{"formula": "sapphire (aluminum oxide)", "case": "nearest-neighbor Ge_Al–Zn_Al pair, charge +1, spin 1/2, about C1 symmetry, nucleus: Ge with 6 O at 1.81 to 1.96 Å, part of the defect, 3.22 Å from the atom with the most spin", "xc": "DD-PBE0 on HSE06 geometries", "remark": "the isotropic part lacks core polarization", "isotropic hyperfine coupling A_iso of the ⁷³Ge nucleus [MHz]": 1.28, "⁷³Ge axial hyperfine parameter b (defined by A∥ = a + 2b) [MHz]": -0.04}
{"formula": "baddeleyite (zirconium dioxide)", "case": "nearest-neighbor Ge_Zr–V_O pair, charge -1, spin 1/2, on the O site with 3 Zr at a mean 2.09 Å, about C1 symmetry, nucleus: Ge with 2 O at 1.88 to 1.93 Å, part of the defect and with the most spin", "xc": "DD-PBE0 on HSE06 geometries", "remark": "the isotropic part lacks core polarization", "isotropic hyperfine coupling A_iso of the ⁷³Ge nucleus [MHz]": -247, "⁷³Ge axial hyperfine parameter b (defined by A∥ = a + 2b) [MHz]": -23.1}
{"formula": "zinc-blende SiGe", "sg": "F-43m, cubic", "case": "Pd_Si, an ordered alloy, charge +1, spin 1/2, about C3v symmetry, nucleus: Ge with 3 Si at 2.39 Å and 1 Pd at 2.43 Å, with the most spin", "xc": "DFT-HSE06", "remark": "sensitive to the k-mesh; the isotropic part lacks core polarization", "isotropic hyperfine coupling A_iso of the ⁷³Ge nucleus [MHz]": -51.5, "⁷³Ge axial hyperfine parameter b (defined by A∥ = a + 2b) [MHz]": -14.6}
{"formula": "α-quartz germania", "case": "nearest-neighbor Al_Ge–Al_Ge pair, charge -1, spin 1/2, about C1 symmetry, nucleus: Ge with 4 O at 1.70 to 1.75 Å, 4.35 Å from the atom with the most spin", "xc": "r²SCAN on HSE06 geometries", "remark": "the isotropic part lacks core polarization", "isotropic hyperfine coupling A_iso of the ⁷³Ge nucleus [MHz]": 0.95, "⁷³Ge axial hyperfine parameter b (defined by A∥ = a + 2b) [MHz]": -0.05}
{"formula": "Ge (germanium)", "case": "Hg_Ge, at the measured lattice, charge -1, spin 1/2, about Cs symmetry, nucleus: Ge with 4 Ge at 2.44 to 2.45 Å, 3.94 Å from the atom with the most spin", "xc": "r²SCAN on HSE06 geometries", "remark": "probably depends on the cell's size; sensitive to the k-mesh; the isotropic part lacks core polarization", "isotropic hyperfine coupling A_iso of the ⁷³Ge nucleus [MHz]": -5.02, "⁷³Ge axial hyperfine parameter b (defined by A∥ = a + 2b) [MHz]": -1.53}
{"formula": "cubic yttria", "sg": "Ia-3, cubic", "case": "Ge_Y, charge 0, spin 1/2, on the Y site with 6 O at a mean 2.28 Å, about C3 symmetry, nucleus: Ge with 3 O at 1.89 Å, part of the defect and with the most spin", "xc": "DFT-HSE06", "remark": "this charge is never the stable one; the isotropic part lacks core polarization", "isotropic hyperfine coupling A_iso of the ⁷³Ge nucleus [MHz]": -951, "⁷³Ge axial hyperfine parameter b (defined by A∥ = a + 2b) [MHz]": -14.5}
{"formula": "4H-silicon carbide", "case": "nearest-neighbor B_Si–Ge_Si pair, 4H polytype, charge 0, spin 1/2, on the hexagonal site of Si and the hexagonal site of Si, about C1 symmetry, nucleus: Ge with 4 C at 1.96 to 1.98 Å, part of the defect, 3.66 Å from the atom with the most spin", "xc": "DD-PBE0 on HSE06 geometries", "remark": "the isotropic part lacks core polarization", "isotropic hyperfine coupling A_iso of the ⁷³Ge nucleus [MHz]": 0.87, "⁷³Ge axial hyperfine parameter b (defined by A∥ = a + 2b) [MHz]": -0.07}
{"formula": "low quartz (silicon dioxide)", "case": "nearest-neighbor Ge_Si–Mg_Si pair, charge -1, spin 1/2, about C1 symmetry, nucleus: Ge with 4 O at 1.73 to 1.74 Å, part of the defect, 1.74 Å from the atom with the most spin", "xc": "r²SCAN on HSE06 geometries", "remark": "HSE06, which gave the structure, may spread the hole too far; the isotropic part lacks core polarization", "isotropic hyperfine coupling A_iso of the ⁷³Ge nucleus [MHz]": 17.0, "⁷³Ge axial hyperfine parameter b (defined by A∥ = a + 2b) [MHz]": -0.29}
{"formula": "beta-Si3N4", "sg": "P63/m", "case": "Ge on Si's site next to Si on N's site, charge +2, spin 1/2, on the N site with 3 Si at a mean 1.74 Å, about Cs symmetry, nucleus: Ge with 5 N at 2.50 to 2.87 Å and 3 Si at 2.50 to 2.83 Å, part of the defect and with the most spin", "xc": "r²SCAN on HSE06 geometries", "remark": "the isotropic part lacks core polarization", "isotropic hyperfine coupling A_iso of the ⁷³Ge nucleus [MHz]": 21.0, "⁷³Ge axial hyperfine parameter b (defined by A∥ = a + 2b) [MHz]": -21.3}